Calculated properties

DFT (PBEsol) gives WAl12 [Im-3, #204] a unit-cell parameter a of 7.540 Å. Experimentally, it has a = 7.58 Å (WAl12 type).
rev-vdW-DF2 predicts that CrPI [R3m, #160] has a unit-cell parameter a of 3.537 Å, a lattice parameter c of 18.52 Å, a density of 5.212 g/cm^3, an average nearest-neighbor distance of 2.500 Å and an average spacing between adjacent layers of 6.172 Å.
DFT (PBEsol) gives molybdenum replacing tungsten (Mo_W) (site 2 of 2) in MgZnW2O8 [P2, #3] (1 out of 4) a unit-cell parameter a of 4.681 Å, a b of 5.696 Å, a lattice parameter c of 4.919 Å, an average distance from the dopant site to its 6 nearest neighbors of 1.943 Å and a change in average atomic volume of -0.289 %.
DFT (PBE) gives beta-MoSi2 [P6222] a unit-cell parameter a of 4.613 Å and a lattice parameter c of 6.612 Å. Measurements on it find a = 4.605 Å (CrSi2 type (C40), high-temperature).